Calculated properties

With r²SCAN, we obtain for tetragonal CdSnO2 in P4mm, no. 99 (remark: doubtful: it includes the strain energy of another functional's geometry) a formation energy from the elements of -1.09 eV/atom.

With SevenNet-l3i5 (machine-learned potential), we obtain for orthorhombic BAl3P2As2 in Pmm2, no. 25 a formation energy from the elements of -0.35 eV/atom.

Calculations on a sheet of CdCl2 with PBE yield a formation energy from the elements of -1.15 eV/atom.

Calculations on trigonal TaTi2S4Se2 in P-3m1, no. 164 with optB88-vdW (remark: doubtful: it includes the strain energy of another functional's geometry) yield a formation energy from the elements of -1.37 eV/atom.

With PBEsol, we obtain for rhombohedral SrGeSe3 in R32, no. 155 (remark: doubtful: it includes the strain energy of another functional's geometry) a formation energy from the elements of -0.67 eV/atom.

Calculations on SiGe3O8 in P3m1 with SevenNet-l3i5 (machine-learned potential) yield a formation energy from the elements of -1.81 eV/atom.

Calculations on MgSn3O4 in P4mm with PBE+D3(BJ) yield a formation energy from the elements of -1.59 eV/atom.

With PBE+U, we obtain for Eu2SmAl in Imma a formation energy from the elements of -0.05 eV/atom.

Calculations on trigonal ordered PtS1.4Se0.6 in P3m1, no. 156 (ordered, space group P3m1, 30% unlike pairs) with r2SCAN+rVV10 (remark: doubtful: it includes the strain energy of another functional's geometry) yield a formation energy from the elements of -0.48 eV/atom.

With WC, we obtain for monoclinic Pb3Ti2SnO9 in Pm, no. 6 (remark: doubtful: it includes the strain energy of another functional's geometry) a formation energy from the elements of -2.05 eV/atom.

With PBEsol, we obtain for rhombohedral ZnSiO3 (zinc metasilicate) in R32, no. 155 a formation energy from the elements of -2.18 eV/atom. In the lab, ZnSiO3 (orthorhombic, Pbca) shows a formation enthalpy of -1232 kJ/mol, or -2.554 eV/atom.

Calculations on SnGeO3 in C2/c with PBE yield a formation energy from the elements of -1.45 eV/atom.